Calculated properties

Cu2HgSiTe3Se (Cm), (11-1) slab, top layer half a layer of Hg, then Te, from the bulk band edges
functional: r²SCAN+rVV10
ionization energy: 4.45 eV

alpha-Hg3S2Cl2 (I2_13), (100) slab, top layer Hg, then 2 S, from the bulk band edges
functional: hybrid DFT (HSE06)
ionization energy: 6.85 eV

C12H10O2PbS2 (P21/c), (001) surface, ending in H over H (out of HO), half a plane of H2C4, O (out of HO), C and C, from the bulk band edges
functional: hybrid DFT (HSE06)
ionization energy: 5.10 eV

K4ZnBi2 (C222_1), (010) slab, top layer half a layer of K, then K2Zn, from the bulk band edges
functional: hybrid DFT (HSE06)
ionization energy: 2.59 eV

rutile MgF2 (P42/mnm), (101) surface, ending in F over Mg, from the bulk band edges
functional: DFT (r2SCAN)
ionization energy: 9.41 eV

Ba5Ir2O10 (C222_1), (010) slab, top layer Ba (out of Ba3Ir2), then O, 4 O, Ba2Ir2 (out of Ba3Ir2) and 2 O, from the bulk band edges
functional: hybrid DFT (HSE06)
ionization energy: 3.91 eV

C14H12CdN8S2 (P-1), (001) slab, top layer H, then N, from the bulk band edges
functional: r²SCAN+rVV10
ionization energy: 5.85 eV

AgAuF4 (I4/mcm), (112) surface, ending in F over 2 F, from the bulk band edges
functional: DFT (r2SCAN)
ionization energy: 7.51 eV

TlSn2Br5 (I4/mcm), (101) surface, ending in half a plane of Br over Br and Sn, from the bulk band edges
functional: hybrid DFT (HSE06)
ionization energy: 6.74 eV

jadeite (NaAlSi2O6) (C2/c), (11-1) slab, top layer NaO, then SiO, from the bulk band edges
functional: DFT (r2SCAN)
ionization energy: 7.59 eV

BaCoP2O7 (P-1), (010) surface, ending in CoO2 over O, from the bulk band edges
functional: r²SCAN+U
ionization energy: 6.59 eV

VSbO5 (C2/c), (100) slab, top layer O, then O and VSbO, from the bulk band edges
functional: DFT (r2SCAN)
ionization energy: 8.66 eV

CaHfSiO5 (C2/c), (100) slab, top layer O, then O and CaHfSiO, from the bulk band edges
functional: DFT (r2SCAN)
ionization energy: 7.27 eV

Cu2NiO3 (Pmmn), (001) slab, top layer Ni, then O and 2 Cu, from the bulk band edges
functional: r²SCAN+U
ionization energy: 4.19 eV

Y2BiGaS6 (P21/m), (100) surface, ending in Bi over half a plane of S and S, from the bulk band edges
functional: hybrid DFT (HSE06)
ionization energy: 4.54 eV

α-AgGaO2 (R-3m), (01-15) slab, top layer half a layer of Ag, then O, from the bulk band edges
functional: DFT (r2SCAN)
ionization energy: 4.96 eV

Nb2P4O15 (P2_1), (001) slab, top layer O, then O, O, O and Nb, from the bulk band edges
functional: DFT (r2SCAN)
ionization energy: 8.86 eV

CaSn2N2 (R-3m), (0001) slab, top layer Sn, then N, from the bulk band edges
functional: r²SCAN+rVV10
ionization energy: 5.47 eV

Hf3SiO8 (I-42m), (112) slab, top layer O, then O and 2 O, from the bulk band edges
functional: DFT (r2SCAN)
ionization energy: 7.47 eV

CrF4 (C2/c), (100) slab, top layer F, then F and CrF, from the bulk band edges
functional: r²SCAN+U+rVV10
ionization energy: 9.38 eV

SrGeWO6 (P312), (11-20) surface, ending in half a plane of O over half a plane of O and O, from the bulk band edges
functional: hybrid DFT (HSE06)
ionization energy: 9.07 eV

SrZr(BO3)2 (R-3), (01-12) slab, top layer O, then B, O, O and SrZr, from the bulk band edges
functional: hybrid DFT (HSE06)
ionization energy: 8.53 eV

Sr2Bi2O7 (Imma), (001) surface, ending in half a plane of O over half a plane of Sr2Bi2, half a plane of O and O, from the bulk band edges
functional: DFT (r2SCAN)
ionization energy: 6.41 eV

CsCeF5 (P21/c), (001) surface, ending in CsF over Cs, from the bulk band edges
functional: DFT (r2SCAN)
ionization energy: 8.44 eV